HSE06 with spin–orbit coupling gives electrons in the conduction band of C₈H₆CdClN₃O₃S in P2₁, monoclinic (remark: The electrons are so heavy that they may hop rather than move in bands, which the calculation assumes) a max. power factor/τ (T = 300 K) of 4.5 ×10¹⁰ W/(m K² s), a max. power factor/τ (T = 600 K) of 4.7 ×10¹⁰ W/(m K² s) and a max. power factor/τ (T = 900 K) of 4.0 ×10¹⁰ W/(m K² s).